Within DFT-r2SCAN, Y₅Co₄Al₃ [#6] is found to have a density of 5.36 g/cm³, a cohesive energy of 4.43 eV/atom and a states at Fermi level of 0.555 per eV per atom.
TiCoAs [#62] was studied in DFT-r2SCAN, where its volume equals 13.3 Å³ per atom.
Within DFT-r2SCAN, the ReSiB(1 1 2) surface [#107] is found to have a surface energy of 2.58 J/m².
Experimentally, InI (Cmcm) has a density of 5.3 g/cm³. Within HSE06+D3, InI [#63] is found to have a calculated least direct gap of 1.45 eV, a calculated band gap with spin-orbit coupling of 1.27 eV and a density of 5.82 g/cm³.
V₆CrIr [#139] was studied in DFT-r2SCAN, where its mean energy of a set of vacancies equals 2.80 eV.
Mg₉Zn₂As₄Te₅ [#166] was studied in r2SCAN+rVV10, where its volume equals 22.9 Å³ per atom.
Within DFT-r2SCAN, Ti₄C₃N [#166] is found to have a shear modulus of 210 GPa and a Young's modulus of 502 GPa.
Sc₂Zr₂GeS₈ [#12] was studied in DFT-r2SCAN, where its volume equals 23.0 Å³ per atom.